DFT results

Within HSE06+BSE, SbNS2F6 [C2/m] (at 4 GPa) is found to have a binding energy of the lowest zero-momentum exciton of 3.130 eV.
InGaSe2 [P42/m] was studied in TASK, where its orientationally averaged effective hole mass (harmonic average) equals 1.075 m_e and its median energy of optical excitations equals 6.122 eV.
cubic VCrFe4 [F-43m] was studied in PBEsol+DMFT, where its calculated E_g equals 0.0 eV.
Within r2SCAN+D3(BJ), C10Cl8 [P21/c] is found to have an E_f of -0.1 eV per atom.
Within DFT-HSE06, trigonal CaTlO6I [P312] is found to have an E_f of -1.1 eV per atom.
Within DFT (LDA), orthorhombic AgAu2Al3In [Amm2] is found to have a DOS within ~0.4 eV of E_F of 0.382 states/eV per atom.
tetragonal ordered CdSe0.5Te0.5 [P4/nmm] (uniaxial strain ε = +1.5% along [100]) was studied in DFT (LDA), where its calculated E_g equals 0.0 eV.
orthorhombic Cu2HgSnTe4 [Aem2] was studied in BEEF-vdW, where its atomic volume equals 32 Å^3/atom.
tetragonal Ta2MnPt9 [P4/mmm] was studied in SevenNet-l3i5 (machine-learned potential), where its softest optical mode frequency at q = 0 (negative if unstable) equals 41.55 1/cm.
Pb2MgZnTe4 [Pm] was studied in PET-MAD-S 1.6 (machine-learned potential), where its atomic volume equals 38 Å^3/atom.
Within DFT-r2SCAN, Ir3Se2Te4 [C2/m] (-1.5% uniaxial strain along [100]) is found to have a unit-cell parameter a of 19.28 angstrom, a b lattice parameter of 3.952 angstrom, a c-axis length of 5.321 angstrom, a mass per unit volume of 10.21 g cm⁻³, an average nearest-neighbour interatomic distance of 2.568 angstrom and a minimum first-shell coordination distance d_min of Te of 2.576 angstrom.
tetragonal W2Ru [I4/mmm] was studied in r2SCAN+rVV10, where its DOS within ~0.2 eV of E_F equals 1.024 states/eV per atom and its average band velocity magnitude at E_F equals 4.429 10⁵ m/s.
triclinic InAsS3Se [P1] was studied in DFT-PBEsol (remark: without LO-TO splitting), where its highest optical phonon frequency at Γ equals 392 1/cm.
Within PET-MAD-S 1.6 (machine-learned potential), orthorhombic PbSnSeTe [Pmm2] (under biaxial strain of +2.4% in the (001) plane) is found to have a strain energy of 8.051 meV per atom and a mean in-plane stress σ_∥ (positive = tensile) of 1.667 GPa.
Within DFT-r2SCAN, tetragonal Sc2Rh4CdAl [P4/mmm] (using the Sc2Rh4TlAl cell parameters) is found to have a second-order elastic constant C33 of 236.1 GPa, a second-order elastic constant C44 of 78.25 GPa, a Poisson's ratio (Voigt–Reuss–Hill average) of 0.295, a longitudinal sound velocity v_l (polycrystalline) of 5.455 km/s, an isotropic aggregate V_S of 2.939 km/s and a Debye characteristic temperature from elastic data of 389.5 K.
tetragonal Pt3PdNi4 [P4mm] was studied in DFT (LDA), where its magnetic moment per atom equals 0.4 μB/atom.
triclinic C18H15BrF3NO [P1] was studied in HSE06+D3(BJ), where its calculated E_g equals 4.6 eV.
Within PBEsol+DMFT, tetragonal W2CoPtNi2 [P4mm] is found to have a maximum PM-phase persistent d-shell moment of 0.542 μB, a largest unscreened (instantaneous) d-shell local moment of 1.530 μB and a quasiparticle mass renormalisation of 1.500.
Within DFT-PBEsol, orthorhombic Sr2Pd2Al [Fdd2] (under biaxial strain of +1% in the (001) plane) is found to have a DOS within ~0.2 eV of E_F of 0.537 states/eV per atom, a strain energy of 1.257 meV per atom and a mean in-plane stress σ_∥ (positive = tensile) of 0.979 GPa.
C4H2N10O7 [Pc] (at 6 GPa) was studied in SOGGA11, where its calculated minimum direct band gap equals 2.106 eV.
Within PET-OMAD-S (machine-learned potential), monoclinic Zr2V2C3 [C2/m] is found to have a G_Hill of 126.9 GPa, an E_VRH of 311.3 GPa, a Poisson's ratio (Voigt–Reuss–Hill average) of 0.226, a longitudinal sound velocity v_l (polycrystalline) of 7.572 km/s, an isotropic aggregate V_S of 4.503 km/s and a Debye characteristic temperature from elastic data of 645.8 K.
Within AM05, rock-salt CdTe (under biaxial strain of -0.75% in the (110) plane) is found to have a DOS within ~0.2 eV of E_F of 0.471 states/eV per atom, an average band velocity magnitude at E_F of 5.963 10⁵ m/s, a strain energy of 0.796 meV per atom and a mean in-plane stress σ_∥ (positive = tensile) of -0.621 GPa.
orthorhombic Ti6MoCu [Pmmm] was studied in r2SCAN+SOC, where its atomic volume equals 16 Å^3/atom.
Within DFT-PBEsol, cubic Cr3Co [Pm-3n] (uniaxial strain ε = -1.6% along [001]) is found to have an atomic volume of 11 Å^3/atom.
Within PBEsol+DMFT, rhombohedral C6H18Cr2N12 [R-3] (uniaxial strain ε = -1.6% along [1-100]) is found to have a maximum PM-phase persistent d-shell moment of 3.099 μB and a largest unscreened (instantaneous) d-shell local moment of 3.255 μB.
Within WC, orthorhombic ordered Sn0.75Ge0.25Te [Fmmm] (remark: doubtful: it includes the strain energy of another functional's geometry) is found to have a ΔE vs. P2/c order of 5.708 meV per atom.
Within PBEsol+D3, trigonal K3Cl2Br [P-3m1] is found to have an atomic volume of 32 Å^3/atom.
Within DFT-HSE06, a two-dimensional crystal of ordered Hf0.25Zr0.25Ti0.5Se2 is found to have a calculated minimum direct band gap of 0.617 eV.
Within r2SCAN-L, trigonal ordered Zr0.2Ti0.8Te2 [P-3m1] (remark: doubtful: it includes the strain energy of another functional's geometry) is found to have an E_f of -0.8 eV per atom.
Within MACE-MPA-0 (machine-learned potential), tetragonal YMn2SnSi [I4mm] (remark: not the ground state) is found to have a G_Hill of 48.42 GPa, an E_VRH of 121.0 GPa, a second-order elastic constant C11 of 111.7 GPa, a second-order elastic constant C12 of 66.88 GPa, a second-order elastic constant C13 of 57.02 GPa and a second-order elastic constant C33 of 141.5 GPa.
trigonal BaMnOsO6 [P312] (FM configuration) was studied in B1WC, where its highest spin moment of any atom equals 2.682 μB.
cubic IrAg [Pm-3m] was studied in DFT-PBEsol, where its calculated E_g equals 0.0 eV.